DFT results

| formula | space group | method | result | experiment |
|---|---|---|---|---|
| Li2MgSiSe4 | I-4 | r²SCAN | volume per atom 24 Å3/atom | - |
| C16H12N2ClF | P-1 | HSE06+D3 | volume per atom 10 Å3/atom | - |
| vanadomalayaite (CaO5SiV) | - | r2SCAN+U | energy lowering from the most stable collinear to a spiral spin structure 0.0 meV per magnetic atom; share of the cost of twisting the spins removed by exchange frustration 30 %; departure from collinearity between the closest mutually rotated neighbouring moments in the spiral 0.00 degrees; spin rotation per unit length along the spiral propagation direction 0 ° per nm | - |
| AgSn3Te4 | Pm-3m | r2SCAN+rVV10 | net magnetic moment μ 0.0 μB/atom | - |
| tetragonal CsN3 | I4/mcm | r²SCAN | net magnetic moment μ 0.0 μB/atom | - |
| K3Mn2O8 | R-3m | r2SCAN+U | shear modulus 16 GPa; modulus of elasticity 42 GPa | - |
| LaPd2Sb2 | P4/nmm | r²SCAN | density 8.60 g/cc; formation energy ΔEcp relative to the most competing phases -16 meV per atom; atomization energy per atom 4.40 eV atom⁻¹; Fermi-level density of states 0.35 per eV per atom | - |
| NbRuSi | Ima2 | r²SCAN | compression modulus 243 GPa | - |
| Mg2SSe | R-3m | AFQMC on cohesion (with the RPA's size correction) | AFQMC cohesive energy 3.82 eV atom⁻¹; correlation share of E_coh 33 % | - |
| Mg2SeTe | R3m | r²SCAN | E_form -1.2 eV atom⁻¹ | - |
| CaAl12O19 | P63/mmc | r²SCAN | E_form -3.3 eV atom⁻¹ | formation enthalpy -10813 kJ/mol (298 K) |
| BeN2Ti4 | Cmcm | r²SCAN | shear modulus 142 GPa; modulus of elasticity 343 GPa | - |
| Al3N4Sc | Cm | r2SCAN, under hydrostatic pressure | bulk modulus from hydrostatic compression 186 GPa | - |
| CaO6PbTi2 | Amm2 | HSE06 | HSE06 bulk modulus 88 GPa; elastic shear modulus μ at the HSE06 level 52 GPa; Young's modulus E from the HSE06 hybrid functional 131 GPa | - |
| CaCd3O4 | Cmmm | HSE06 | theoretical energy gap 1.6 eV | - |
| AsGePZn | I212121 | HSE06 | theoretical energy gap 1.7 eV | - |